First-principles data

1. zinc-blende GaAs (F-43m), Ga on As's site next to N on As's site, in its lowest form at each charge: DFT-HSE06 change in defect formation energy at -1.5% volumetric strain under hydrostatic deformation, charge state -1, Fermi level at the VBM -177 meV, change in defect formation energy at +1.5% volumetric strain under hydrostatic deformation, charge state -1, Fermi level at the VBM 165 meV, strain-induced change in formation energy of the defect in charge state -1 with the Fermi level at the valence band maximum, most favourable orientation, (001) biaxial strain of -2% -426 meV, strain-induced change in formation energy of the defect in charge state -1 with the Fermi level at the valence band maximum, most favourable orientation, (001) biaxial strain of +2% 18 meV, change in defect formation energy at -1% strain under uniaxial stress along [110] for charge state -1, most favorable orientation, Fermi level at the VBM -152 meV, change in defect formation energy at +1% strain under uniaxial stress along [110] for charge state -1, most favorable orientation, Fermi level at the VBM 2 meV
2. HfSiO4 (I41/amd), B-La pair (BSi–LaHf), ground-state structure at each charge state q: DFT-HSE06 (remark: the supercell may bias an open shell's anisotropy; not checked against measurements) change in defect formation energy at -1.5% volumetric strain under hydrostatic deformation, charge state -1, Fermi level at the VBM 230 meV, change in defect formation energy at +1.5% volumetric strain under hydrostatic deformation, charge state -1, Fermi level at the VBM -237 meV, ΔE_form (-2% biaxial strain, (001) plane, q = -1, E_F at VBM) 372 meV, ΔE_form (+2% biaxial strain, (001) plane, q = -1, E_F at VBM) -392 meV, change in defect formation energy at -1% strain under uniaxial stress along [100] for charge state -1, most favorable orientation, Fermi level at the VBM 84 meV, change in defect formation energy at +1% strain under uniaxial stress along [100] for charge state -1, most favorable orientation, Fermi level at the VBM -96 meV
3. monoclinic HfO2 (P21/c), Nb on Hf's site next to S on O's site, in its lowest form at each charge: DFT-HSE06 (remark: the supercell may bias an open shell's anisotropy; not checked against measurements) change in defect formation energy at -1.5% volumetric strain under hydrostatic deformation, charge state -1, Fermi level at the VBM 93 meV, change in defect formation energy at +1.5% volumetric strain under hydrostatic deformation, charge state -1, Fermi level at the VBM -100 meV, ΔE_form (-2% biaxial strain, (001) plane, q = -1, E_F at VBM) 670 meV, ΔE_form (+2% biaxial strain, (001) plane, q = -1, E_F at VBM) -590 meV, strain-induced shift in formation energy for charge state q = -1 with E_F at the valence band maximum, uniaxial stress along [100], ε = -1% 62 meV, strain-induced shift in formation energy for charge state q = -1 with E_F at the valence band maximum, uniaxial stress along [100], ε = +1% -68 meV
4. quartz (SiO2) (P3221), C-Ge pair (CO–GeSi), ground-state structure at each charge state q: DFT-HSE06 (remark: the supercell may bias an open shell's anisotropy; not checked against measurements) change in defect formation energy at -1.5% volumetric strain under hydrostatic deformation, charge state 0 44 meV, change in defect formation energy at +1.5% volumetric strain under hydrostatic deformation, charge state 0 -41 meV, formation enthalpy change of the defect in charge state 0 with -2% equibiaxial strain in the (001) plane 110 meV, formation enthalpy change of the defect in charge state 0 with +2% equibiaxial strain in the (001) plane -99 meV, formation enthalpy change of the defect in charge state 0 with uniaxial loading along [100] to -1% strain, preferred orientation 6 meV, formation enthalpy change of the defect in charge state 0 with uniaxial loading along [100] to +1% strain, preferred orientation -58 meV
5. diamond cubic Si (Fd-3m), Al on Si's site next to S on Si's site, in its lowest form at each charge: DFT-HSE06 change in defect formation energy at -1.5% volumetric strain under hydrostatic deformation, charge state +1, Fermi level at the VBM 32 meV, change in defect formation energy at +1.5% volumetric strain under hydrostatic deformation, charge state +1, Fermi level at the VBM -34 meV, strain-induced change in formation energy of the defect in charge state +1 with the Fermi level at the valence band maximum, most favourable orientation, (001) biaxial strain of -2% 134 meV, strain-induced change in formation energy of the defect in charge state +1 with the Fermi level at the valence band maximum, most favourable orientation, (001) biaxial strain of +2% 97 meV, change in defect formation energy at -1% strain under uniaxial stress along [110] for charge state +1, most favorable orientation, Fermi level at the VBM 82 meV, change in defect formation energy at +1% strain under uniaxial stress along [110] for charge state +1, most favorable orientation, Fermi level at the VBM 22 meV
6. 4H-SiC (P63mc), B-Cl pair (BC–ClC), ground-state structure at each charge state q: DFT-HSE06 (remark: not checked against measurements) change in defect formation energy at -1.5% volumetric strain under hydrostatic deformation, charge state +2, Fermi level at the VBM 327 meV, change in defect formation energy at +1.5% volumetric strain under hydrostatic deformation, charge state +2, Fermi level at the VBM -324 meV, ΔE_form (-2% biaxial strain, (001) plane, q = +2, E_F at VBM) 981 meV, ΔE_form (+2% biaxial strain, (001) plane, q = +2, E_F at VBM) -638 meV, change in defect formation energy at -1% strain under uniaxial stress along [100] for charge state +2, most favorable orientation, Fermi level at the VBM 293 meV, change in defect formation energy at +1% strain under uniaxial stress along [100] for charge state +2, most favorable orientation, Fermi level at the VBM -94 meV
7. α-Al2O3 (R-3c), Hf-Hf pair (HfAl–HfAl), ground-state structure at each charge state q: DFT-HSE06 (remark: the spin is unsure; the supercell may bias an open shell's anisotropy; not checked against measurements) change in defect formation energy at -1.5% volumetric strain under hydrostatic deformation, charge state 0 572 meV, change in defect formation energy at +1.5% volumetric strain under hydrostatic deformation, charge state 0 -552 meV, formation enthalpy change of the defect in charge state 0 with -2% equibiaxial strain in the (001) plane 1090 meV, formation enthalpy change of the defect in charge state 0 with +2% equibiaxial strain in the (001) plane -1048 meV, formation enthalpy change of the defect in charge state 0 with uniaxial loading along [100] to -1% strain, preferred orientation 165 meV, formation enthalpy change of the defect in charge state 0 with uniaxial loading along [100] to +1% strain, preferred orientation -232 meV
8. β-Ga2O3 (C2/m), Zn-Zn pair (ZnGa–ZnGa), ground-state structure at each charge state q: DFT-HSE06 (remark: the pair may not be bound; not checked against measurements) change in defect formation energy at -1.5% volumetric strain under hydrostatic deformation, charge state -2, Fermi level at the VBM 108 meV, change in defect formation energy at +1.5% volumetric strain under hydrostatic deformation, charge state -2, Fermi level at the VBM -112 meV, ΔE_form (-2% biaxial strain, (001) plane, q = -2, E_F at VBM) 155 meV, ΔE_form (+2% biaxial strain, (001) plane, q = -2, E_F at VBM) -405 meV, strain-induced shift in formation energy for charge state q = -2 with E_F at the valence band maximum, uniaxial stress along [100], ε = -1% 21 meV, strain-induced shift in formation energy for charge state q = -2 with E_F at the valence band maximum, uniaxial stress along [100], ε = +1% -28 meV